Calculated properties

Calculations on Ge on the Al site next to C on the Al site (Ge_Al–C_Al) in α-Al₂O₃ in R-3c, No. 167 (charge -1, spin 1/2, about C3 symmetry, nucleus: O with 4 Al at 1.84 to 1.98 Å, 4.13 Å from the atom with the most spin, mean of 3 alike) with HSE06 (remark: this charge is never the stable one) yield a ¹⁷O hyperfine coupling (Axx + Ayy + Azz)/3 of -4.29 MHz, an anisotropic ¹⁷O hyperfine coupling constant b (A∥ = a + 2b) of -0.69 MHz, an e²qQ/h for ¹⁷O of 2.31 MHz, a η_EFG of 0.80, a site spin magnetisation (Voronoi-cell integration) of 0.004 electrons and a p-orbital spin population in the atom's PAW sphere of 0.003 electrons. With r²SCAN, we obtain for NiSi₂(111)/α-quartz SiO₂(0001) coincidence interface with Si and O terminations respectively, S on a Si site (solute at the most open of the Si sites, 0.88 nm² of interface per solute, matching 7:4 surface unit cells, rotated 19.1°, SiO₂ at 2.4% and 2.4% strain) (remark: not checked against measurements; an idealized interface, with no sites tried inside the SiO2; the partner has distorted) a segregation energy relative to a substitutional site in bulk NiSi₂ (negative = favorable segregation) of -1.78 eV. With binary-encounter-Bethe (BEB) theory on G0W0 levels//ωB97X-D3(BJ), we obtain for gaseous WBr6 (name: tungsten hexabromide) (remark: not checked against measurements) a peak total electron-impact ionisation cross-section of 31.8 Å² and an electron energy E_max at peak ionization cross section of 60 eV. Calculations on the reaction Ru(dmpd)2* → Ru(dmpd)* + dmpd* on Ru(0001) (dmpd: 2,4-dimethylpentadienyl) with r²SCAN+rVV10//rev-vdW-DF2 (remark: the same calculation in rev-vdW-DF2 missed its lab check; the path may rise further; only an estimate, as no saddle converged) yield an ETS − EIS, with the adsorbed reactant as initial state of 0.32 eV and an energy of the activated complex relative to the reactant in the gas phase of -1.64 eV. With r²SCAN with semicore states, we obtain for an O atom (bonded to 1 In and 2 Ga at 1.81 to 2.14 Å) in amorphous InGaO_x (In/Ga = 1/5) (pristine structure from quench run 3) (remark: such values missed their lab check; a learned potential made the glass) a ¹⁷O quadrupole coupling constant (C_Q) of 4.87 MHz. Calculations on the gas-phase protolysis CuCl + CH3CH2OH → Cu(CH3CH2O) + HCl with collision-limit rate theory on PW6B95-D3(BJ)//ωB97X-D3(BJ) (remark: the same calculation in ωB97M-V missed its lab check on rates; no saddle was found, and the real rate may be far lower; the pair may be trapped as a complex) yield a decadic logarithm of an upper limit on the reaction rate constant in cm³ per molecule per second at 100 °C in the high-pressure limit of -26.8, a decadic logarithm of an upper limit on the reaction rate constant in cm³ per molecule per second at 200 °C in the high-pressure limit of -23.1, a decadic logarithm of an upper limit on the reaction rate constant in cm³ per molecule per second at 300 °C in the high-pressure limit of -20.7 and a decadic logarithm of an upper limit on the reaction rate constant in cm³ per molecule per second at 400 °C in the high-pressure limit of -19.0. With r²SCAN+rVV10, we obtain for Pca2₁ HfO₂ with 12.5% Gd on cation sites, compensated by vacancies on 3.12% of O sites ((111) thin film, in-plane biaxial strain 0%, one Hf₂₈Gd₄O₆₂ quasirandom supercell, homogeneous ferroelectric switching along the polar/spacer layer-exchange path) (remark: this method missed its lab check; real films switch at far lower fields) an intrinsic Ec from the steepest slope of the path (forward) of 9.9 MV/cm and a homogeneous-switching coercive field from the path's steepest slope, backward of 2.6 MV/cm. Calculations on Pd on the Ti site (Pd_Ti) in rutile (O₂Ti) (overall spin moment 1 μB when the defect charge is +1, 0 μB when it is 0) with DD-r²SCAN (remark: the same atoms are lower as another defect; depends on the cell's size) yield a ΔQ in the one-dimensional configuration coordinate diagram (+1/0) of 2.86 amu^½ Å and a maximum displacement of any atom between the q = +1 and q = 0 geometries of 0.19 Å. With r²SCAN on r²SCAN+rVV10 geometries, we obtain for intact adsorbed SiCl4 on hydroxylated m-HfO₂(001) slab with 7.6 bridge-bonded OH per nm² of surface (at a coverage of 0.95/nm²) an adsorbate-induced vacuum level shift relative to the adsorbate-free surface of 0.43 eV. Calculations on the band of the O-H stretch of OH bonded to Hf and Si (one mode per cell) at the reacting site after the step O-HfCl(OH)2* + H2O → O-Hf(OH)3* + HCl (earlier: HfCl4 binds at O-H and loses Cl as HCl, then H2O replaces the grafted group's Cl with OH, releasing HCl (twice)) on OH-terminated α-cristobalite SiO₂(101) with 4.9 single Si-OH groups per nm² (cell area 1.6 nm²) with rev-vdW-DF2 (remark: not checked against measurements; the product may have lower forms) yield an out-of-plane IR intensity per cell of 13 km/mol. Calculations on the gas-phase ion-pair formation e⁻ + TiH(iPr)3 → Ti(iPr)3⁺ (rearranged) + H⁻ + e⁻ with B2GP-PLYP-D3(BJ)//ωB97X-D3(BJ) (remark: not checked against measurements) yield a thermodynamic energy threshold E_thr at 0 K of 7.43 eV. With r²SCAN, we obtain for C on the As site next to C on the As site (C_As–C_As) in CuAu-I ordered As₂GaIn in P-4m2, No. 115 (In and Ga in alternate (001) planes (the real alloy is mostly random), charge +2, C1 symmetry, local vibrational mode: the 2nd highest of 4 found about its light atoms) a ¹²C→¹³C isotope shift of the harmonic frequency with both defect C atoms substituted of -14.4 cm⁻¹. With HSE06, we obtain for a Si vacancy with added 3 H near the interface of nitrided SiO2 on 4H-SiC(11-20) (2.2 Å into the 4H-SiC from interface 1) (remark: one site in one model; the defect moves or rebonds away from this site; its depth differs with its charge) a M_tot (spin) for charge state +2 of 1 μB and a Hirshfeld spin on the main spin-bearing atom, C, q = +2 of 0.50 μB. Calculations on 1T-SnS₂ monolayer, free-standing, with adjacent upper-face and lower-face S vacancies at minimum separation and one Pb atom with rev-vdW-DF2 on r²SCAN+rVV10 geometries (remark: not checked against measurements; a trap on the path costs more to leave) yield an Eb for penetration through the sheet, from the landing site of 1.14 eV. With r²SCAN, we obtain for the F_O defect in a-In-Ga-Zn-O with a cation ratio of In:Ga:Zn = 1:1:2 (remark: a learned potential made the glass; not checked against measurements) an RMS deviation of the O vacancy filling reaction energy from its site average (source ½F₂, q = 0 unfilled and +1 filled, electron chemical potential at the CBM) of 0.31 eV. With LAK on r²SCAN geometries, we obtain for an O atom (bonded to 2 In and 1 Ga; 3.30 Å from the defect) at an O vacancy (charge +2; the missing O was bonded to 2 In and 1 Ga; nearest metals Ga at 2.2 Å, In at 2.5 Å, Ga at 2.5 Å, In at 2.9 Å and In at 3.5 Å) in amorphous InGaO_x (In/Ga = 1/2) (remark: such values missed their lab check; a learned potential made the glass) a ¹⁷O quadrupole coupling constant (C_Q) of 3.43 MHz.